Crystal; Symmetry; Case; Functional; Result
marcasite-type As2Co; -; (001) facet, terminated by a half-occupied layer of As2Co, with As2Co beneath; DFT (r2SCAN); "outward relaxation of surface Co atoms relative to the slab center -0.11 Å; outward relaxation of surface As atoms relative to the slab center -0.11 Å"
OSeTe; No. 11; (100) facet, Se-terminated, with O beneath; r2SCAN+rVV10; outward relaxation of surface Se atoms relative to the slab center 0.15 Å
Ni2Pt7; P-31m; (10-11) surface, ending in NiPt2 over 3 Pt; DFT (r2SCAN); "outward relaxation of surface Pt atoms relative to the slab center -0.17 Å; outward relaxation of surface Ni atoms relative to the slab center -0.22 Å"
cubic ZrO2; Fm-3m; (211) surface, ending in half a plane of ZrO2 over ZrO2; DFT (r2SCAN); "outward relaxation of surface Zr atoms relative to the slab center -0.28 Å; outward relaxation of surface O atoms relative to the slab center 0.14 Å"
BaGeZn; No. 194; (0001) facet, terminated by a half-occupied layer of Ba, with ZnGe beneath; DFT (r2SCAN); outward relaxation of surface Ba atoms relative to the slab center -0.43 Å
kyawthuite (BiO4Sb); -; (11-1) facet, O-terminated, with Bi and O beneath; DFT (r2SCAN); outward relaxation of surface O atoms relative to the slab center -0.06 Å
PtScSn; No. 190; (10-10) facet, Sc-terminated, with Sc and 2 Pt beneath; DFT (r2SCAN); outward relaxation of surface Sc atoms relative to the slab center -0.28 Å
MgP2; P43212; (101) surface, ending in Mg (out of MgP) over P (out of MgP) and P; DFT (r2SCAN); outward relaxation of surface Mg atoms relative to the slab center -1.60 Å
Ba5FO12P3; No. 176; (0001) facet, terminated by a half-occupied layer of Ba, with 3 O beneath; DFT (r2SCAN); outward relaxation of surface Ba atoms relative to the slab center -0.16 Å
F5V; No. 62; (100) facet, terminated by 2 F (out of VF2), with a half-occupied layer of F, a half-occupied layer of F, V, V (out of VF2), F, 3 F, 3 F, F, VF2, V and 4 F beneath; r2SCAN+rVV10; outward relaxation of surface F atoms relative to the slab center -0.10 Å
BiCuPdS3; No. 19; (100) facet, Bi-terminated, with Cu, a half-occupied layer of S, Bi, 2 Pd, Cu and 6 S beneath; DFT (r2SCAN); outward relaxation of surface Bi atoms relative to the slab center -0.17 Å
half-Heusler TiIrSb; F-43m; (100) surface, ending in half a plane of Ir over TiSb; DFT (r2SCAN); outward relaxation of surface Ir atoms relative to the slab center -0.41 Å
In4S2Se3; No. 12; (31-2) facet, S-terminated, with In4Se3 beneath; r2SCAN+rVV10; outward relaxation of surface S atoms relative to the slab center 0.61 Å
S3Sn2Tl2; No. 15; (100) facet, S-terminated, with TlSn beneath; r2SCAN+rVV10; outward relaxation of surface S atoms relative to the slab center 0.10 Å
Al2OSi; No. 122; (101) facet, terminated by a half-occupied layer of Al, with O beneath; DFT (r2SCAN); outward relaxation of surface Al atoms relative to the slab center -0.42 Å
Sn2H3CPO3Cl2; No. 2; (010) facet, H-terminated, with H, HC and SnPOCl beneath; r2SCAN+rVV10; outward relaxation of surface H atoms relative to the slab center 0.08 Å
Ge2Mn5; No. 72; (110) facet, Mn-terminated, with Ge beneath; DFT (r2SCAN); outward relaxation of surface Mn atoms relative to the slab center -0.03 Å
C4H4N4O2Zn; P21/c; (11-1) surface, ending in half a plane of O2H2 over N; r2SCAN+rVV10; "outward relaxation of surface H atoms relative to the slab center 0.10 Å; outward relaxation of surface O atoms relative to the slab center -0.46 Å"
Ir2MnTe6; No. 12; (001) facet, terminated by a half-occupied layer of Mn, with Te beneath; DFT (r2SCAN); outward relaxation of surface Mn atoms relative to the slab center -2.40 Å
As4Sc5Se; No. 71; (010) facet, As4Sc5Se-terminated, with As4Sc5Se beneath; DFT (r2SCAN); "outward relaxation of surface As atoms relative to the slab center 0.11 Å; outward relaxation of surface Sc atoms relative to the slab center -0.14 Å; outward relaxation of surface Se atoms relative to the slab center 0.14 Å"
Zr6ON2; Pnnm; (001) surface, ending in half a plane of Zr2O over Zr2N; DFT (r2SCAN); "outward relaxation of surface Zr atoms relative to the slab center -0.17 Å; outward relaxation of surface O atoms relative to the slab center -0.09 Å"
FMg2N; No. 141; (100) facet, FMg2N-terminated, with FMg2N beneath; DFT (r2SCAN); "outward relaxation of surface N atoms relative to the slab center -0.01 Å; outward relaxation of surface F atoms relative to the slab center 0.14 Å"
CuS2Y; No. 62; (101) facet, S-terminated, with Cu beneath; DFT (r2SCAN); outward relaxation of surface S atoms relative to the slab center 0.12 Å
AgTeTl; No. 62; (001) facet, Tl-terminated, with Te beneath; r2SCAN+rVV10; outward relaxation of surface Tl atoms relative to the slab center -0.28 Å